| Compound | Symmetry | Method | Principal EFG component Vzz at the Rb site [×10²¹ V/m²] | Asymmetry parameter η of the Rb EFG tensor | Unsigned quadrupole coupling constant (QCC) of Rb [MHz] | Highest Rb NQR frequency [MHz] | Principal EFG component Vzz at the Cd site [×10²¹ V/m²] | Asymmetry parameter η of the Cd EFG tensor |
|---|---|---|---|---|---|---|---|---|
| rhombohedral Rb2Cd(SeO3)2 | R-3m | r2SCAN | -1.04 | 0.00 | 3.36 | 1.68 | -2.14 | 0.00 |